With HSE06 on r2SCAN+rVV10 geometries, we obtain for indium-doped Al<sub>0.67</sub>Sc<sub>0.33</sub>N, hexagonal BN-like polymorph with planarity enforced, 2.08% cation-site doping (relaxed lattice parameters and positions (zero stress), one Al<sub>31</sub>Sc<sub>16</sub>InN<sub>48</sub> SQS, no configurational averaging) (remark: this method missed its lab check) a computed band gap (counting any defect levels) of 2.8 eV.
Calculations on one HCl molecule in porous organosilicate glass (SiCOH) with two methyl groups to three Si (modelled as Si27C18O45H54) (at one cell's bottleneck, centred 2.63 Å from the nearest atom of the undisturbed glass, closest contact H to O 2.56 Å, at the transition state) with r2SCAN+rVV10 (remark: the glass is a bond-switching model; a lower path may be missing) yield a rigid-host harmonic ω<sub>max</sub> of the guest of 2890 cm-1, an ω<sub>harm</sub> of the guest (2nd highest mode, fixed host) of 300 cm-1, an ω<sub>harm</sub> of the guest (3rd highest mode, fixed host) of 70 cm-1, a harmonic vibrational frequency of the guest's 4th highest mode with the glass atoms frozen of 60 cm-1 and a harmonic vibrational frequency of the guest's 5th highest mode with the glass atoms frozen of 40 cm-1.
With optB88-vdW//rev-vdW-DF2, we obtain for the reaction MoH(NH2)Cp2* → Mo(NH2)Cp2* + H* on Mo/N-terminated β-Mo2N(001) (remark: the same calculation in rev-vdW-DF2 missed its lab check) a transition-state energy relative to the adsorbed reactant of 0.43 eV.
With r2SCAN+rVV10, we obtain for a surface Ir atom (bonded to 9 Ir, and to B of the adsorbate; 0.1 Å above the adsorbate-free surface's top heavy atom) beside intact adsorbed BCl3 on pristine iridium (111) substrate (surface concentration Γ = 0.98 nm⁻²) (remark: at best metastable, as a reacted form is lower) a smallest bonded Ir–Ir distance of 2.70 angstrom, a length of the longest iridium–iridium bond of 2.77 angstrom and a surface–adsorbate Ir–B bond length of 2.12 angstrom.